First-principles data

| compound | symmetry | case | measured | method | result |
|---|---|---|---|---|---|
| face-centered cubic Pt | - | under an applied pressure of 3 GPa | Pt (cubic, Fm-3m) at ambient pressure: density 21450 kg/m³ (293 K); Pt (fcc (A1), Fm-3m) at ambient pressure: a = 3.912 Å | PBEsol | lattice constant a 3.905 angstrom; mass per unit volume 21.76 g/cm3; average nearest-neighbor distance 2.761 angstrom; shortest Pt nearest-neighbour distance 2.761 angstrom; maximum first-shell Pt–neighbour separation r_max 2.761 angstrom; volumetric change -1.010 % |
| InAlPAs | No. 156 | (0001) in-plane biaxial strain of -1.2% | - | PBE | computed energy gap 1.28 eV |